Computed values

Formula & Symmetry & System & Method & Remark & Result \\
\hline
Ti3NbO8 & P63mc, #186 & - & SevenNet-l3i5 (machine-learned potential) & - & mean atomic volume 12.2 Å³ per atom \\
Sn2ZrPb3O9 & P4/mmm, #123 & - & rSCAN & doubtful: the cell isn't fully relaxed & calculated minimum direct band gap 3.052 eV \\
HfVSe2Te2 & - & sheet & GGA-PBEsol & - & magnetic moment per atom 0.23 μB/atom \\
ReTiS4 & P-6m2, #187 & cell parameters taken from WReS4 & LDA & - & magnetic moment per atom 0.00 μB/atom \\